DFT results

When the unimolecular decomposition of InCl2I(g) to InCl2(g) and I(g) is calculated with ωB97M-V//ωB97X-D3(BJ) (remark: not checked against measurements), the bond dissociation energy at 0 K is 2.56 eV.
When the bond scission of adsorbed CHNH2 that gives CNH2* and H* on molybdenum (321) is calculated with optB88-vdW//rev-vdW-DF2 (remark: the same calculation in rev-vdW-DF2 missed its lab check), the E_TS − E_IS, with the adsorbed reactant as initial state is 0.48 eV.
We ran r2SCAN+rVV10 on CO on clean AlN(10-10) (coverage 1.08 per nm², intact) and found that its distortion energy of the surface on adsorption is 0.12 eV, its adsorbate contribution to the deformation energy is 0.00 eV, its E_int between the deformed adsorbate and surface is -1.03 eV, its E_ads,nl (nonlocal dispersion part of the adsorption energy) is -0.13 eV, its ZPE change on adsorption is 0.06 eV and its highest harmonic ν̃ of the adsorbate is 2153 cm^-1.
When the reaction 3 Al(CH3CH(CH2)CH3)3(g) + Sc(N(CH3)2)3(g) → Al3Sc(s) + 9/2 CH3CH(CH3)CH3(g) + 9/2 CH3C(CH2)CH3(g) + 3 CH3NCH2(g) + 3/2 H2(g) is calculated with r2SCAN+rVV10//rev-vdW-DF2 (remark: this method missed its lab check, putting depositions too far uphill), the reaction energy without zero-point or thermal corrections is 3.01 eV, the ΔG_rxn (200 °C, each gas at 1 bar) is -4.24 eV, the ΔG_rxn (300 °C, each gas at 1 bar) is -5.60 eV and the ΔG_rxn (400 °C, each gas at 1 bar) is -6.95 eV.
When Zr on Si's site next to interstitial H in α-quartz SiO2 in P3221 (charge 0, spin 1/2, about C1 symmetry, nucleus: Zr with 4 O at 1.93 to 2.19 Å, part of the defect and with the most spin) is calculated with r2SCAN on HSE06 geometries (remark: hardly checked against measurements for such a metal; this charge is never the stable one; the orbital term is left out, and may be large; the isotropic part lacks core polarization; in a test radical the isotropic part was over 25% off the all-electron value), the axial hyperfine parameter b of ⁹¹Zr (defined by A∥ = a + 2b) is -10.8 MHz.
We ran PBEsol (partly with r2SCAN force constants) + T-matrix and Boltzmann transport on a N interstitial defect in Si (silicon) (charge +1, no free-carrier scattering) (remark: the same calculation in r2SCAN missed its lab check on dopants that give free carriers; from a small supercell, whose images affect the defect strongly; rough, as an atom is too loosely held to be harmonic) and found that its defect density threshold for 10% suppression of κ_ph at room temperature is 3.1e+18 cm⁻³ and its defect density threshold for 50% suppression of κ_ph at room temperature is 6.5e+19 cm⁻³.
We ran HSE06 on r2SCAN geometries on an O atom (bonded to 2 In and 1 Ga at 1.85 to 2.12 Å) in indium gallium oxide (amorphous, 3 In per 1 Ga) (defect-free, quenched sample 2) (remark: such values missed their lab check; a learned potential made the glass) and found that its NQCC C_Q for ¹⁷O is 4.79 MHz.
We ran HSE06 ΔSCF on r2SCAN geometries on an O atom (neighbours Ga at 1.82 Å (which has 4 O), Ga at 1.87 Å (4 O), In at 2.15 Å (5 O)) in amorphous In-Ga-Zn oxide (In:Ga:Zn = 1:3:2) (defect-free, quenched sample 7) (remark: not checked against measurements; a learned potential made the glass) and found that its XPS chemical shift ΔE_b of the O 1s level relative to its mean in the defect-free film is 0.14 eV.
We ran hybrid DFT (HSE06) on a stack of GeO2 on Ge(001) (model 2) (interface 2) (remark: one small model of the interface; this method missed its lab check) and found that its height of the Ge valence band maximum above that of amorphous GeO2 is 3.35 eV and its electron barrier height from the Ge CBM to the amorphous GeO2 CBM is 1.17 eV.
When a periodic stack of TiO2 and GeO2 (100) layers sharing one rutile lattice (3 and 1 cation planes in turn, stress-free, space group P2/m, the ideal rutile cell's axes, single domain at 0 K and fixed strain) is calculated with DFT-PBEsol (remark: the same calculation in r2SCAN+rVV10 missed its lab check; undoped rutile TiO2 comes out much too soft), the cross-plane relative permittivity ε_r between applied fields of ±1 MV/cm is 55.9, the field-induced out-of-plane polarization at 1 MV/cm is 4.86 μC/cm² and the energy-storage density W at E = 1 MV/cm (E ⊥ layers) is 2.41 J/cm³.
We ran r2SCAN+rVV10 on an adsorbed gold cluster of 3 atoms on clean monoclinic HfO2(-111) (lowest form found, unreacted with the surface) (remark: this method missed its lab check) and found that its E_b/n relative to isolated adatoms (positive = attractive) is 0.90 eV, its reaction energy for cluster(N) → cluster(N−1) + isolated adatom, all adsorbed is 0.60 eV, its energy per atom above the bulk-metal reference is 1.43 eV and its mean adsorption energy per atom relative to free atoms (positive = exothermic) is 2.39 eV.
We ran ωB97M-V//ωB97X-D3(BJ) on the gas-phase dissociative ionization e⁻ + c-Si5H10 → H9Si5 (SMILES [SiH]1[SiH2][SiH2][SiH2][SiH2]1) + H⁺ + 2 e⁻ (parent molecule: cyclopentasilane) (remark: not checked against measurements) and found that its thermodynamic threshold (T = 0 K) is 17.12 eV.
We ran r2SCAN with HSE06 band edges on a substitutional As impurity at the In site in InN (indium nitride) (with chemical potentials relative to the elements of -0.78 eV for As and 0 eV for In) (remark: an unsure finite-size correction; not checked against measurements) and found that its defect formation energy ΔH_D,q (q = +2, E_F = E_V) is -0.83 eV and its defect formation energy E^f for a mid-gap Fermi level is -0.15 eV.
We ran PBEsol on r2SCAN+rVV10 geometries on a shorted capacitor of tetragonal (P4mm) PbTiO3 (001) between SrO-ended SrRuO3(001) electrodes (17 cation planes thick, ending in TiO2, cubic perovskite SrRuO3 strained to fit the film, abrupt single-domain model, with Sn in place of all the outermost cations at its top interface) (remark: not checked against measurements; sensitive to spin; a band edge is near the Fermi level in r2SCAN+rVV10, so carriers may spill into the film; carriers spilled into the film in r2SCAN+rVV10, so barriers and fields reflect a pinned band edge, not the interface) and found that its change in mean electron barrier of both interfaces on polarization reversal (P_up − P_down) is 0.04 eV.
When HF-mediated Si–N bond cleavage in the Si(NHSiH3)F2-NHSiH3 cluster model of SiN_x in water (3 further explicit waters, etchant at 1 mol/L, associative path) is calculated with ωB97M-V/SMD//B3LYP-D4 (remark: this method missed its lab check; ωB97M-V's Si-N barriers are far below those from measured etch rates), the in vacuo electronic energy contribution to the free energy of activation at 25 °C is -5.2 kJ mol⁻¹, the continuum solvation contribution to ΔG‡ at 25 °C is -11.2 kJ mol⁻¹, the ΔZPE term of the free-energy barrier ΔG‡ at 25 °C is 3.0 kJ mol⁻¹, the finite-temperature enthalpy correction to the Gibbs free energy barrier (without ZPVE) at 25 °C is -0.9 kJ mol⁻¹ and the activation entropy term −TΔS‡ at 25 °C is 54.4 kJ mol⁻¹.
We ran transition-state theory on r2SCAN+rVV10 on the reaction [C4H7O]* + Mo(PhEt)2 → [C4H7O]Mo(PhEt)* + PhEt (Mo(PhEt)2 = bis(ethylbenzene)molybdenum) at a full inhibitor layer of butanal (bound by butanal → C4H7O* + ½ H2; 5.6 per nm²), less one molecule per cell, on TiN(100) (clean surface) (1.78 nm² cell, gas at 10 Pa) (remark: not checked against measurements; from a constrained structure, not a true saddle; the true top may be higher; with estimated vibrations) and found that its Arrhenius activation energy for reaction from the adsorbed state (250 °C) is 1.33 eV, its log10 of the first-order pre-exponential factor for reaction of the adsorbed species in s⁻¹ at 250 °C is 12.8, its log k (base 10, k in s⁻¹) for the surface reaction from the adsorbed state at 250 °C is 0.0 and its log10 of the reactive sticking probability at 250 °C is -14.9.
When a Ga atom (bonded to 4 O; 3.78 Å from the defect) at an O vacancy (charge +2; the missing O was bonded to 3 Ga; nearest metals Ga at 2.0 Å, Ga at 2.2 Å, Ga at 2.4 Å, Zn at 3.1 Å and Ga at 3.1 Å) in amorphous Ga-Zn oxide (Ga:Zn = 2:1) is calculated with HSE06 on r2SCAN geometries (remark: such values missed their lab check; a learned potential made the glass), the ⁷¹Ga C_Q is -20.5 MHz.
When Sn(NEtMe)4 adsorbed on hydroxylated α-Al2O3(0001), with 15.3 bridging OH per nm² (coverage 0.73 per nm², intact) is calculated with r2SCAN+rVV10, the shortest H-bond distance r(H···N), surface O-H donor is 2.31 Å, the largest adsorption-induced change in Sn-N bond length is 0.028 Å and the largest adsorption-induced change in C-N bond length is 0.016 Å.
When an O atom (bonded to 2 Ga and 1 Zn; 3.02 Å from the defect) at an O vacancy (charge 0; the missing O was bonded to 3 Ga; nearest metals Ga at 1.5 Å, Ga at 1.6 Å, Ga at 2.2 Å, Ga at 3.4 Å and Ga at 3.7 Å) in gallium zinc oxide (amorphous, 5 Ga per 1 Zn) is calculated with DFT (r2SCAN) (remark: such values missed their lab check; a learned potential made the glass), the NQCC C_Q for ¹⁷O is 4.39 MHz and the asymmetry η_Q of the quadrupole coupling tensor is 0.38.
We ran HSE06//r2SCAN+rVV10 on the reaction O(g) → O(surface) on dimerized Si0.5Ge0.5(100) (2×1) with one Cl at each end of every dimer, after O adsorption at an areal density of 6.5 atoms per nm² (1.23 nm² cell) (remark: r2SCAN+rVV10 missed its lab check on metals; a rebuilt layer, which a real surface needn't reach; one random arrangement of the alloy) and found that its mean energy change of the reaction on going from zero to this coverage is -6.38 eV.
When a free-standing (001) film of 4 cation layers cut from polar orthorhombic (Pca21) ZrO2 (polar axis c, with 2 H2O taken up on each face per 27 Å² cell, faces named by its polarization as cut) is calculated with HSE06 on r2SCAN+rVV10 geometries (remark: not checked against measurements; the film left that phase as it relaxed, and what it became depends on the search; sensitive to the arrangement of H; the k-mesh can miss a band edge), the ionization potential E_vac − E_VBM at the positively polarized surface is 5.91 eV, the ionization energy of the negative polar surface is 5.93 eV, the P+ surface electron affinity is 0.68 eV, the electron affinity (negative polarization face) is 0.70 eV and the theoretical bandgap energy (counting any surface states) is 5.23 eV.
When zinc on the boron site in freestanding monolayer h-BN is calculated with hybrid DFT (HSE06) (remark: such values missed their lab check), the ε(+1/0) − E_v is -0.22 eV, the position of the +1/0 defect transition level relative to E_vac is -6.79 eV, the ε(0/−1) − E_v is 1.85 eV and the position of the 0/-1 defect transition level relative to E_vac is -4.72 eV.
We ran DFT (LDA) on the polar o-phase of Hf0.5Zr0.5O2 (Pca2₁) ((111) film at -1% biaxial strain, one quasi-random Hf16Zr16O64 cell) (remark: not checked against measurements) and found that its a is 5.173 Å, its lattice constant b is 4.980 Å and its unit-cell parameter c is 4.998 Å.
We ran DFT (r2SCAN) on a Ga vacancy near the interface of amorphous HfO2 on amorphous InGa3Zn2O8 (3.0 Å into the amorphous InGa3Zn2O8 from interface 1) (remark: one site in one model; shallow levels aren't counted; the defect moves or rebonds away from this site; includes a wider rearrangement of the stack) and found that its stable defect charge at E_F − E_V = 0, with E_V that of a-InGa3Zn2O8 is 2 e and its stable charge state at the CBM of amorphous InGa3Zn2O8 is -3 e.